Computed values

HSE06 run on alpha-Al2O3 (space group R-3c), C on O's site next to Ga on Al's site, charge 0, spin 1, about C1 symmetry, nucleus: Al with 5 O at 1.83 to 2.06 Å and 1 C at 2.08 Å, 2.08 Å from the atom with the most spin (remark: the isotropic part lacks core polarization) finished: aluminum-27 A-tensor principal value closest to zero = 27.0 MHz, intermediate-magnitude principal value of the ²⁷Al hyperfine tensor = 27.2 MHz, principal ²⁷Al hyperfine coupling of largest magnitude = 45.1 MHz
RPBE run on GaN (space group P63mc), ordered alloy with Sc on 1 of 6 Ga sites, wurtzite structure, neutral Ga5ScN6 cell of symmetry P31m, in shear on (10-10) along [-12-10], other stresses relaxed finished: τ_true at shear strain γ = 21% = 12.9 GPa, τ_true at shear strain γ = 24.5% = 13.6 GPa, τ_true at shear strain γ = 28% = 13.7 GPa, τ_true at shear strain γ = 31.5% = 13.2 GPa